Calculated properties

When CuNbO4 [P-1] is calculated with r2SCAN meta-GGA, the calculated energy gap is 0.65 eV.